LaCu2GaSn [No. 129] by r²SCAN → real part of the relative permittivity at 633 nm -1.6, imaginary relative permittivity (2nk) at 633 nm 14
Sc4MgZnGa2 [No. 166] by r²SCAN → real part of the relative permittivity at 633 nm 1.3, imaginary relative permittivity (2nk) at 633 nm 24